DFT results

At the DFT-r2SCAN level, Zn$_{2}$YbLa [Fm$\bar{3}$m] shows a calculated band gap with spin-orbit coupling of 0.00 eV.